Simulation summary

1. wurtzite aluminum nitride in P63mc, #186, Ga_Al-Y_Al pair, net charge 0 e: DFT-r2SCAN Q_N (Bader, single atom at r = 4.3 Å from the defect centre) -2.41 e, average net Bader charge of 4 aluminum atoms at a distance of 4.5 Å from the defect centre 2.41 e, Q_Al (Bader, single atom at r = 5.6 Å from the defect centre) 2.41 e, Q_Al (Bader, single atom at r = 6.2 Å from the defect centre) 2.41 e
2. pristine TiN(100), N atom (in C2H6N; bonded to 2 C, and to Ti of the surface) of the adsorbed product of the step ZrCp(NMe2)3 → Zr(C5H5)(NMe2)2* + NMe2*, surface coverage 0.86 nm⁻²: r2SCAN on r2SCAN+rVV10 geometries (remark: the program warned about the relaxation's electronic state; the product may have lower forms) initial-state Bader charge of N (no core hole) -1.23 e
3. BN in F-43m, Be on B's site next to Be on B's site, charge 0, atom: N with 2 B at 1.48 Å and 2 Be at 1.65 to 1.67 Å, 1.7 Å from the defect: DFT-r2SCAN (remark: the ground state's spin is unsure) ground-state partial charge on nitrogen from Bader analysis -2.08 e
4. wurtzite GaN in P63mc, Li on Ga's site next to interstitial F, charge -1: DFT-r2SCAN Q_N (Bader, single atom at r = 2.0 Å from the defect centre) -1.61 e, average net Bader charge of 2 nitrogen atoms at a distance of 2.2 Å from the defect centre -1.65 e, Q_N (Bader, single atom at r = 2.3 Å from the defect centre) -0.83 e, average net Bader charge of 2 gallium atoms at a distance of 3.0 Å from the defect centre 1.62 e, Q_Ga (Bader, single atom at r = 3.1 Å from the defect centre) 1.64 e, Q_Ga (Bader, single atom at r = 3.2 Å from the defect centre) 1.62 e